Computed values

formula, case, functional, normal translational energy En of F at time 8.55 fs [eV], normal translational energy En of F at time 19.05 fs [eV], normal translational energy En of F at time 33.12 fs [eV], normal translational energy En of F at time 47.94 fs [eV], normal translational energy En of F at time 67.54 fs [eV]
F-modified Cu(111) (9.1 F nm⁻² added to the bare surface), "recoil ejection of F from the surface, T = 0 K, cell area A = 0.66 nm², E_recoil = 4.12 eV, outward and ⊥ surface, outermost F bound to 3 substrate Cu atoms, single trajectory", r2SCAN molecular dynamics, 3.22, 1.89, 1.05, 0.75, 0.60